First-principles data

Compound; System; Theory; Remark; (+2/+1) charge transition level above the VBM of 4H-SiC [eV]
(V_O + 2H) near the interface of 4H-SiC(11-20) with overlying SiO2; 0.6 Å into the a-SiO2 from interface 1; DFT-HSE06; "one site in one model; one charge is only metastable; the passivant doesn't stay bonded at the defect; a nearby site is lower; a lower state of another sort isn't counted; the defect moves or rebonds away from this site; this method missed its lab check"; -0.56